DFT results

ZrP2O6F2 [P-3], neutral V(F) defect, simulation box of 33 atoms
functional: r2SCAN+D3(BJ)
maximum atom-resolved spin moment: 0.277 μB

Ti5In6 [Immm], neutral V(Ti) defect (site 3 of 3), supercell size: 33 atoms, chemical potential limit: Ti-rich
functional: PBEsol
defect formation enthalpy ΔHf: 1.5 eV